formula  space group  method  remark  atomic volume [Å3/atom]
tetragonal ZnSc2Ni  P4/mmm, No. 123  GAM  -  18
orthorhombic Mg2Au3Ag3  Immm, No. 71  PBEsol  -  17
orthorhombic Zr2AuHg  Fmmm, No. 69  r2SCAN  -  20
monoclinic ordered MgZn2In0.5Ga1.5O6  Pm, No. 6  MACE-MPA-0+D3(BJ) (machine-learned potential)  -  12
monoclinic CuAgIn2Te4  Pm, No. 6  PET-MAD-S 1.6 (machine-learned potential)  -  32
trigonal Zr6CN2  P-31m, No. 162  MACE-MPA-0 (machine-learned potential)  -  17
orthorhombic SrNiO3  Pnma, No. 62  r2SCAN  -  11
BaMgAg  I4/mmm  r2SCAN+SOC  -  32
monoclinic Sb2Te3Se2  Cm, No. 8  LDA  -  30
Si2C  I-4m2  Tersoff (force field)  doubtful: it relaxed to a cell whose proportions differ from the given one's by over 8%  13
monoclinic Sc6GeTe2S3  C2, No. 5  PBEsol  -  20
orthorhombic LaCo2AsN  Cmcm, No. 63  r2SCAN  -  15